Formula, Symmetry, System, Functional, Remark, Result
PdPtSe2S2, -, "nanosheet, ε = +2.25% along the shortest lattice translation, zero transverse strain", GGA-PBE, -, energy difference ΔE with respect to the unstrained lattice 3.926 meV/atom; 2D uniaxial stress σ (positive in tension) 1.156 N/m
In4SeS3, Pm, -, r²SCAN, without LO-TO splitting, top zone-centre optical mode 326 cm^-1